Calculated properties

Formula  Space group  Functional  Mean atomic volume [Å^3/atom]
MgScIr4  F-43m  DFT (r2SCAN)  16.5